ordered GaP<sub>0.2</sub>As<sub>0.8</sub> [R3m, #160]
functional: PET-MAD-S 1.6 (machine-learned potential)
C<sub>44</sub>: 36.97 GPa

TaRuN [P4/nmm, #129]
functional: PET-MAD-S 1.6 (machine-learned potential)
C<sub>44</sub>: 151.5 GPa